DFT results

compound & symmetry & system & theory & remark & result \\
\hline
KRbLa2O4 & P-6m2 & - & GGA-PBEsol & - & bulk modulus 71 GPa \\
Zn2SnGeN4 & Pmn21 & +2.25% biaxial strain in the (010) plane, other dimensions held & DD-r²SCANH & - & calculated smallest direct gap 1.610 eV \\
Sr2Pt3AuGa4 & P-4m2 & - & GGA-PBEsol & - & energy of formation -0.78 eV/atom \\
Hg2CuTi-type Mn2CoGe & - & under biaxial strain of -1.5% in the (001) plane & DFT-LDA & - & calculated band gap 0.00 eV \\
In2F3 & C2/m & under biaxial strain of -0.75% in the (001) plane & HSE & - & lattice constant a 15.57 Å; lattice constant b 4.280 Å; lattice constant c 6.038 Å; density 5.120 g/cm³; mean distance to the nearest neighbour 2.230 Å; shortest distance from F to its first shell of neighbours 2.185 Å \\
Mg3Zn3S4Se2 & P3m1 & - & GGA-PBEsol & - & hole mass (harmonic mean over directions) 0.434 m_e \\
Ag9Zn2 & C2/m & - & HSE & doubtful: it includes the strain energy of another functional's geometry & energy of formation -0.02 eV/atom \\
Hf6ZrTiP2 & P4/mmm & - & PBEsol+DMFT & - & largest lasting moment of a d shell in the paramagnet 0.477 μB; largest instantaneous moment of a d shell 1.688 μB; mass enhancement of the quasiparticles 1.127 \\